First-principles data

* Al2GaP2As (space group I4mm): GFN1-xTB (tight binding) bulk modulus B0 84 GPa
* Sc3Ir2Hg3 (space group P-62m): MACE-MPA-0 (machine-learned potential) bulk modulus B0 91 GPa